Simulation summary

DFT (PBEsol) gives tetragonal YSF a threshold energy for strong absorption (10 per micrometer) of 3.619 eV, a reflectance (589 nm) of 21.67 %, an optical constant n at 589 nm of 2.737, a k (589 nm) of 0.104, an optical constant n at 193 nm of 1.932 and a k (193 nm) of 2.379.
DFT (PBEsol) gives CdI3 [C2] (+2.4% biaxial strain in the (100) plane) a threshold energy for strong absorption (10 per micrometer) of 2.182 eV, a reflectance (589 nm) of 29.34 %, an optical constant n at 589 nm of 3.344, a k (589 nm) of 0.243, an optical constant n at 193 nm of 2.151 and a k (193 nm) of 1.175.
hybrid DFT (HSE06) gives orthorhombic BeCd<sub>2</sub>Te<sub>3</sub> [Cmc2<sub>1</sub>, orthorhombic] (constrained to the BeHg<sub>2</sub>Te<sub>3</sub> lattice) a threshold energy for strong absorption (10 per micrometer) of 3.218 eV, a reflectance (589 nm) of 24.02 %, an optical constant n at 589 nm of 2.922, a k (589 nm) of 0.001, an optical constant n at 193 nm of 1.762 and a k (193 nm) of 2.457.
hybrid DFT (HSE06) predicts that orthorhombic Al<sub>5</sub>Ga<sub>3</sub>N<sub>8</sub> [C222, orthorhombic] has a threshold energy for strong absorption (10 per micrometer) of 6.021 eV, a reflectance (589 nm) of 15.30 %, an optical constant n at 589 nm of 2.285, a k (589 nm) of 0.000, an optical constant n at 193 nm of 2.903 and a k (193 nm) of 0.261.
DFT (r2SCAN) predicts that ZnV2O6 [C2] has a threshold energy for strong absorption (10 per micrometer) of 3.311 eV, a reflectance (589 nm) of 17.30 %, an optical constant n at 589 nm of 2.424, a k (589 nm) of 0.000, an optical constant n at 193 nm of 1.888 and a k (193 nm) of 1.557.
DFT (r2SCAN) predicts that monoclinic MgAg<sub>2</sub>SiS<sub>2</sub>TeSe [Cc, monoclinic] has a threshold energy for strong absorption (10 per micrometer) of 2.170 eV, a reflectance (589 nm) of 24.09 %, an optical constant n at 589 nm of 2.853, a k (589 nm) of 0.436, an optical constant n at 193 nm of 1.998 and a k (193 nm) of 1.636.
SCAN predicts that triclinic ZnGa<sub>2</sub>S<sub>2</sub>TeSe [P1, triclinic] (ε_[001] = +1.6%, uniaxial) has a threshold energy for strong absorption (10 per micrometer) of 2.696 eV, a reflectance (589 nm) of 26.04 %, an optical constant n at 589 nm of 3.080, a k (589 nm) of 0.109, an optical constant n at 193 nm of 2.115 and a k (193 nm) of 2.130.
DFT (PBEsol) gives pyrite-type GeN<sub>2</sub> (ε_[111] = -1%, uniaxial) a threshold energy for strong absorption (10 per micrometer) of 3.538 eV, a reflectance (589 nm) of 23.06 %, an optical constant n at 589 nm of 2.848, a k (589 nm) of 0.000, an optical constant n at 193 nm of 2.476 and a k (193 nm) of 1.892.
hybrid DFT (HSE06) predicts that In4AlP4Sb [Imm2] (at 2 GPa) has a threshold energy for strong absorption (10 per micrometer) of 2.650 eV, a reflectance (589 nm) of 30.25 %, an optical constant n at 589 nm of 3.427, an optical constant n at 193 nm of 1.499 and a k (193 nm) of 2.713.
DFT (PBEsol) predicts that monoclinic CsKI<sub>2</sub>O<sub>6</sub> [Pm, monoclinic] has a threshold energy for strong absorption (10 per micrometer) of 3.176 eV, a reflectance (589 nm) of 15.35 %, an optical constant n at 589 nm of 2.288, a k (589 nm) of 0.000, an optical constant n at 193 nm of 1.879 and a k (193 nm) of 0.736.
DFT (PBEsol) gives orthorhombic InGa<sub>4</sub>AlSb<sub>6</sub> [Pmm2, orthorhombic] a threshold energy for strong absorption (10 per micrometer) of 1.344 eV, a reflectance (589 nm) of 44.91 %, an optical constant n at 589 nm of 4.268, a k (589 nm) of 1.800, an optical constant n at 193 nm of 0.700 and a k (193 nm) of 2.153.
CAM-B3LYP gives monoclinic PtC<sub>2</sub>O<sub>4</sub> [P2<sub>1</sub>/c, monoclinic] a threshold energy for strong absorption (10 per micrometer) of 6.163 eV, a reflectance (589 nm) of 8.015 %, an optical constant n at 589 nm of 1.790, a k (589 nm) of 0.000, an optical constant n at 193 nm of 2.522 and a k (193 nm) of 0.815.
TASK gives tetragonal VPO<sub>5</sub> [P4/nmm, tetragonal] a threshold energy for strong absorption (10 per micrometer) of 2.841 eV, a reflectance (589 nm) of 13.66 %, an optical constant n at 589 nm of 2.172, a k (589 nm) of 0.000, an optical constant n at 193 nm of 2.186 and a k (193 nm) of 0.879.
hybrid DFT (HSE06) gives Cd2MgSe2Te [P3m1] a threshold energy for strong absorption (10 per micrometer) of 3.121 eV, a reflectance (589 nm) of 19.93 %, an optical constant n at 589 nm of 2.602, a k (589 nm) of 0.160, an optical constant n at 193 nm of 1.959 and a k (193 nm) of 1.841.
r²SCANh gives monoclinic K<sub>4</sub>NaLiB<sub>2</sub>P<sub>4</sub> [Cm, monoclinic] (under 2 GPa) a threshold energy for strong absorption (10 per micrometer) of 3.115 eV, a reflectance (589 nm) of 17.48 %, an optical constant n at 589 nm of 2.437, a k (589 nm) of 0.000, an optical constant n at 193 nm of 1.935 and a k (193 nm) of 1.179.
DFT (r2SCAN) gives Ag4C4N4Te3S [Pm] (+3% biaxial strain in the (001) plane) a threshold energy for strong absorption (10 per micrometer) of 3.009 eV, a reflectance (589 nm) of 16.14 %, an optical constant n at 589 nm of 2.343, an optical constant n at 193 nm of 1.722 and a k (193 nm) of 0.961.
rev-vdW-DF2 gives tetragonal Mg<sub>2</sub>Ge<sub>5</sub>ZnO<sub>8</sub> [P4mm, tetragonal] a threshold energy for strong absorption (10 per micrometer) of 2.789 eV, a reflectance (589 nm) of 22.35 %, an optical constant n at 589 nm of 2.774, a k (589 nm) of 0.216, an optical constant n at 193 nm of 1.915 and a k (193 nm) of 1.420.
Experimentally, Sb2O3 (senarmontite, Fd-3m) has a refractive index of 2.087 (at 589 nm). hybrid DFT (HSE06) predicts that Sb2O3 [R-3c] has a threshold energy for strong absorption (10 per micrometer) of 3.843 eV, a reflectance (589 nm) of 17.52 %, an optical constant n at 589 nm of 2.440, a k (589 nm) of 0.000, an optical constant n at 193 nm of 2.427 and a k (193 nm) of 1.297.
DFT (r2SCAN) gives tetragonal NaLi<sub>2</sub>MoO<sub>4</sub> [I-42m, tetragonal] a threshold energy for strong absorption (10 per micrometer) of 4.713 eV, a reflectance (589 nm) of 13.20 %, an optical constant n at 589 nm of 2.100, a k (589 nm) of 0.261, an optical constant n at 193 nm of 2.647 and a k (193 nm) of 0.847.
PBEsol0 predicts that monoclinic CsK<sub>2</sub>TlCl<sub>4</sub> [P2/m, monoclinic] (+1.5% biaxial strain parallel to (010), zero out-of-plane strain) has a threshold energy for strong absorption (10 per micrometer) of 5.962 eV, a reflectance (589 nm) of 6.006 %, an optical constant n at 589 nm of 1.649, a k (589 nm) of 0.000, an optical constant n at 193 nm of 2.246 and a k (193 nm) of 0.403.
MS0 gives orthorhombic Mg<sub>3</sub>TeSe<sub>2</sub> [Immm, orthorhombic] a threshold energy for strong absorption (10 per micrometer) of 3.645 eV, a reflectance (589 nm) of 21.79 %, an optical constant n at 589 nm of 2.751, a k (589 nm) of 0.013, an optical constant n at 193 nm of 2.474 and a k (193 nm) of 2.126.
When TeO2 (P41212) is measured, the refractive index is 2.27 (at 633 nm). SG4 gives γ-TeO<sub>2</sub> a threshold energy for strong absorption (10 per micrometer) of 3.304 eV, a reflectance (589 nm) of 19.69 %, an optical constant n at 589 nm of 2.595, a k (589 nm) of 0.000, an optical constant n at 193 nm of 1.988 and a k (193 nm) of 1.667.
Experimentally, Kr (solid, Fm-3m) at ambient pressure has a refractive index of 1.346 (at 546.1 nm, solid at the triple point). r²SCAN+D3(BJ) predicts that Kr [Fm-3m] (at 4 GPa) has a threshold energy for strong absorption (10 per micrometer) of 9.277 eV, a reflectance (589 nm) of 5.368 %, an optical constant n at 589 nm of 1.603, a k (589 nm) of 0.000, an optical constant n at 193 nm of 1.740 and a k (193 nm) of 0.000.
Experimentally, MoO3 (Pnma) has a refractive index of 2.3. B1WC predicts that MoO3-II [P21/m] has a threshold energy for strong absorption (10 per micrometer) of 4.290 eV, a reflectance (589 nm) of 17.44 %, an optical constant n at 589 nm of 2.434, a k (589 nm) of 0.000, an optical constant n at 193 nm of 1.867 and a k (193 nm) of 1.717.